Simulation summary

Formula	Space group	Case	Method	Result
CoAl2	P4/mmm	zinc substituting for aluminum (Zn(Al)), 1 out of 16	r2SCAN	unit cell dimension a 4.085 Å; c 2.624 Å; average distance from the impurity site to the 10 nearest atoms 2.647 Å; ΔV_atom/V_atom -0.161 %
ZrSi2C3	Pmm2	neutral C vacancy (site 4 of 4), 48-atom cell	HSE06	theoretical largest energy gap near the Fermi level 0.622 eV; theoretical electronic gap between occupied and empty levels 0.000 eV